{"compound": "orthorhombic ordered Ba0.5Sr0.5InN", "space_group": "#74", "method": "PET-OMAD-S (machine-learned potential)", "lowest optical phonon at the zone centre (negative if imaginary) [cm⁻¹]": 44.62}
{"compound": "tetragonal CaZnGa2Al", "space_group": "#119", "method": "HSE06", "computed band gap [eV]": 0.0}
{"compound": "tetragonal SrAl2Se4", "space_group": "#125", "method": "r²SCAN", "mean electronic relative permittivity": 4.893, "long-wavelength refractive index (mean over directions)": 2.212, "birefringence (extraordinary less ordinary index)": 0.141}
{"compound": "orthorhombic Hf2TiCoV4Ge4", "space_group": "#38", "system": "external pressure of 10 GPa", "method": "GGA-PBEsol", "volume [Å³ per atom]": 14}
{"compound": "cubic Ti3Te", "space_group": "#223", "method": "r²SCAN", "lattice constant a [Å]": 5.181, "density [g/cm³]": 6.478, "mean distance to the nearest neighbour [Å]": 2.667, "shortest distance from Ti to another atom [Å]": 2.590}
{"compound": "Al4P3As", "space_group": "I-42m", "system": "-1.2% uniaxial strain along [001]", "method": "GGA-PBEsol", "energy relative to the unstrained cell [meV/atom]": 0.758, "uniaxial stress, positive in tension [GPa]": -0.923}
{"compound": "trigonal Ti2MoVN4", "space_group": "#156", "method": "PBEsol+SOC", "net magnetic moment [μB per atom]": 0.1}
{"compound": "orthorhombic K3HF2", "space_group": "#71", "method": "SevenNet-0 (machine-learned potential)", "formation energy [eV per atom]": -1.9}
{"compound": "rhombohedral ordered MgSe0.5Te0.5", "space_group": "#166", "method": "HSE06", "lowest optical phonon at the zone centre (negative if imaginary) [cm⁻¹]": 75.14}
{"compound": "SnSi5", "space_group": "I-4m2", "system": "+1.2% uniaxial strain along [110]", "method": "HSE06", "computed band gap [eV]": 0.9}
{"compound": "tetragonal Na2PH", "space_group": "#107", "method": "PET-OMAD-S (machine-learned potential)", "elastic constant C44 [GPa]": 8.14, "Poisson's ratio (Hill average)": 0.272, "longitudinal speed of sound in a polycrystal [km/s]": 4.932, "transverse speed of sound in a polycrystal [km/s]": 2.758, "elastic Debye temperature [K]": 336.4}
{"compound": "orthorhombic Hf2CuB2", "space_group": "#65", "method": "TM", "remark": "doubtful: it includes the strain energy of another functional's geometry", "formation energy [eV per atom]": -0.7}
{"compound": "orthorhombic Y2RuPtZn", "space_group": "#44", "method": "HSE06", "lowest optical phonon at the zone centre (negative if imaginary) [cm⁻¹]": 108.5}
{"compound": "cubic magnesium hexafluorostannate (MgSnF6)", "space_group": "#225", "method": "HSE06", "formation energy [eV per atom]": -3.0}
{"compound": "cubic cuprous oxide (Cu2O)", "space_group": "#224", "system": "applied [110]–[001] shear of +1.5%", "method": "r²SCAN", "lowest optical phonon at the zone centre (negative if imaginary) [cm⁻¹]": 71.31}
{"compound": "trigonal TiMo3Si2C6", "space_group": "#156", "method": "GGA-PBEsol", "remark": "without LO-TO splitting", "highest zone-center phonon frequency [cm⁻¹]": 755}
{"compound": "FrLiMgTeSe", "space_group": "C2221", "method": "GGA-PBEsol", "volume [Å³ per atom]": 31}
{"compound": "monoclinic ordered In0.5Ga0.5VO4", "space_group": "#12", "method": "PBEsol+DMFT", "largest lasting moment of a d shell in the paramagnet [μB]": 0.000, "largest instantaneous moment of a d shell [μB]": 1.475}
{"compound": "tetragonal lithium gallate (LiGaO2)", "space_group": "#122", "method": "MACE-MPA-0 (machine-learned potential)", "formation energy [eV per atom]": -2.2}
{"compound": "hexagonal AuCuAl2O4", "space_group": "#187", "system": "external pressure of 4 GPa", "method": "AM05", "volume [Å³ per atom]": 10}
{"compound": "rhombohedral Rb2PbSe2O8", "space_group": "#166", "method": "r²SCAN", "computed smallest direct gap [eV]": 4.734}
{"compound": "triclinic MgInAlSeS3", "space_group": "#1", "method": "HSE06", "remark": "doubtful: it includes the strain energy of another functional's geometry", "energy of mixing from MgInAlSe4 and MgInAlS4 in the I-4 structure [meV/atom]": 2.390}
{"compound": "tetragonal BaCu2As2", "space_group": "#129", "system": "applied [001]–[100] shear of +1.2%", "method": "PET-OMAD-S (machine-learned potential)", "remark": "without LO-TO splitting", "highest zone-center phonon frequency [cm⁻¹]": 190}
{"compound": "orthorhombic ordered GaAs0.8Sb0.2", "space_group": "#44", "system": "lattice fixed to that of Al5As4Sb", "method": "GGA-PBEsol", "remark": "without LO-TO splitting", "highest zone-center phonon frequency [cm⁻¹]": 257}